Simulation summary

1. Gd<sub>6</sub>WO<sub>12</sub> (R-3, no. 148): DFT-r2SCAN frequency of the lowest Γ-point optical mode 85 1/cm
2. Sr2LaO3 (Immm): r2SCAN+rVV10 frequency of the lowest Γ-point optical mode 121 1/cm, frequency of the highest optical mode at q = 0 neglecting LO–TO splitting 343 1/cm
3. LaGdCuTiO<sub>6</sub> (P1, no. 1): r2SCAN+U frequency of the lowest Γ-point optical mode 70 1/cm
4. SnMo<sub>4</sub>Tc<sub>2</sub>Se<sub>8</sub> (P-1, no. 2): r2SCAN+rVV10 frequency of the lowest Γ-point optical mode -15 1/cm, highest zone-centre vibrational frequency including the LO shift 338 1/cm
5. Na<sub>2</sub>CuZrO<sub>4</sub> (C2/m, no. 12): r2SCAN+U frequency of the lowest Γ-point optical mode 131 1/cm
6. gadolinium metaborate (Cc, no. 9): DFT-r2SCAN frequency of the lowest Γ-point optical mode 52 1/cm
7. TlBi (P-6m2): r2SCAN+rVV10 frequency of the lowest Γ-point optical mode -54 1/cm, frequency of the highest optical mode at q = 0 neglecting LO–TO splitting 82 1/cm
8. selenium monosulfide (P4/nmm, no. 129): r2SCAN+rVV10 frequency of the lowest Γ-point optical mode 33 1/cm, frequency of the highest optical mode at q = 0 neglecting LO–TO splitting 566 1/cm
9. Ca<sub>4</sub>SbBr<sub>5</sub> (I4<sub>1</sub>/amd, no. 141): r2SCAN+rVV10 frequency of the lowest Γ-point optical mode 22 1/cm, highest zone-centre vibrational frequency including the LO shift 274 1/cm
10. Sr<sub>3</sub>LaGe<sub>4</sub>O<sub>12</sub> (Im-3m, no. 229): r2SCAN+rVV10 frequency of the lowest Γ-point optical mode 107 1/cm, frequency of the highest optical mode at q = 0 neglecting LO–TO splitting 581 1/cm
11. Na2SnGeI3Br3 (R3): r2SCAN+rVV10 frequency of the lowest Γ-point optical mode 26 1/cm, highest zone-centre vibrational frequency including the LO shift 196 1/cm, mean wavenumber of the polar vibrational modes 76 1/cm
12. RbNb<sub>3</sub>Se<sub>3</sub> (P2<sub>1</sub>/m, no. 11): DFT-r2SCAN frequency of the lowest Γ-point optical mode -25 1/cm, frequency of the highest optical mode at q = 0 neglecting LO–TO splitting 258 1/cm